Computed values

ZnAlF5 (space group Immm, no. 71) was studied in r²SCAN0, where its computed electronic band gap equals 9.33 eV.

Within r²SCAN, BaSrAsI (space group P6_3mc, no. 186) is found to have a ΔE_f of -1.72 eV per atom.

Within r²SCAN, BaPd2AuSb (space group P4/nmm, no. 129) is found to have a computed electronic band gap of 0.00 eV.

B9O (space group C2/m, no. 12) was studied in HSE06, where its computed electronic band gap equals 3.24 eV.

cubic perovskite SrSiO3 was studied in DD-r²SCANH with spin-orbit coupling, where its DD-r2SCANH minimum direct gap minus fundamental gap equals 0.65 eV.

Within PBE, SrAs2O6 (space group P-31m, no. 162) is found to have a ΔE_f of -1.75 eV per atom.

MnNiAs (space group R3m, no. 160) was studied in r²SCAN, where its volume per atom equals 14.4 Å³ per atom.

NaCr2O3 (space group R-3m) was studied in r²SCAN, where its volume per atom equals 10.5 Å³ per atom.

Within r²SCAN+rVV10, VN2Br2 (space group Immm, no. 71) is found to have a ΔE_f of -0.82 eV per atom.

Within DD-r²SCANH with spin-orbit coupling, KPbO(BO3) (space group P21/m) is found to have a computed electronic band gap of 3.73 eV.

KCoCrF6 (space group F-43m) was studied in r²SCAN, where its magnetization M equals 0.67 Bohr magnetons per atom.

Tl2SBr6 (space group Fm-3m) was studied in r²SCAN+rVV10, where its computed electronic band gap equals 1.38 eV.